Simulation summary

At the transition-state theory on optB88-vdW//r2SCAN+rVV10 (no better than guessing on published processes) level, the initial uptake of (1-ethyl-1,4-cyclohexadiene)(ethylbenzene)ruthenium with no inhibitor on bare C54-TiSi2(001) versus amorphous SiO2 with 4.1 OH per nm² (precursor at 10 Pa) (remark: r2SCAN+rVV10 missed its lab check on sticking probabilities; first steps on ideal surfaces, not a film's selectivity; one patch of a glass that a learned potential made; the limits are for a further step that takes 1 s or no time; the reference surface relaxed to a lower form; the slab has a lower form; this approach missed its lab check on selectivity; uptake on SiO2 is rough; uptake on TiSi2(001) may be too high) shows a upper limit of log10 of the uptake rate on TiSi2(001) over that on SiO2 (350 °C) of 5.8.